First-principles data

Task: estimate the PET-OMat-S (machine-learned potential) result for MgHgS2 (P-4m2).
Answer: polycrystalline shear modulus in the Voigt-Reuss-Hill approximation 17.53 GPa, aggregate Young's modulus Y (VRH) 47.31 GPa, elastic constant C11 82.50 GPa, elastic constant C12 31.09 GPa, elastic constant C13 45.54 GPa and elastic constant C33 61.70 GPa

Q: What does r2SCAN give for AgPN2 (I-42d)?
A: The volume per atom is 11.0 Å³/atom.

Q: What does HSE06 give for Li2MgBr3Cl (Amm2) (remark: doubtful)?
A: The orientationally averaged effective hole mass (harmonic average) is 0.979 mₑ.

Task: estimate the SevenNet-0+D3(BJ) (machine-learned potential) result for ThCdNAs (R-3m) (uniaxially strained by -0.75% along [11-20]) (remark: without LO-TO splitting).
Answer: highest-frequency Γ mode without LO–TO splitting 545 cm-1